Computed values

1. ordered Mg$_{0.2}$Cd$_{0.2}$Zn$_{0.6}$Te (11-20) (space group R3m), 8.8 Å film: HSE12s IP 5.94 eV
2. CaNiAsN (1 0 0) (space group P4/nmm), 3.7 Å film: r2SCAN+rVV10 EA 3.24 eV
3. Zr$_2$V$_3$Al (space group R-3m), $\mathrm{Mo_{Zr}}$ defect, 25% Mo: PBEsol+DMFT max. long-lived d moment (PM state) 0.408 μB, maximum short-time (τ = 0) d-shell moment 1.948 μB
4. Ti$_8$C$_3$N$_5$ (space group P-1), neutral $\mathrm{N_{C}}$ defect (site 2 of 2), 32-atom cell: HISS mean density of states in a window of roughly ±0.4 eV centred on E$_F$ 0.270 states/eV per atom
5. ordered MgAl$_{1.5}$Ga$_{0.5}$O$_4$ (space group Cm): DD-PBE0 calculated maximum gap around the Fermi energy 7.429 eV, calculated electronic gap between occupied and empty levels 7.429 eV
6. RuGeSi (0 0 1) (space group P4/nmm), 21.5 Å film: mBEEF (remark: doubtful: it includes the strain energy of another functional's geometry) surface energy σ 1.20 J/m2
7. LaSc3Zn4 (space group P4/mmm), Mg substituting for Sc (site 2 of 3), 1 in 12: MS-B86bl mean density of states in a window of roughly ±0.4 eV centred on E$_F$ 0.818 states/eV per atom
8. PtCu$_4$ (space group I4/m): PET-OMAD-S (machine-learned potential) cell volume per atom 12.2 Å3/atom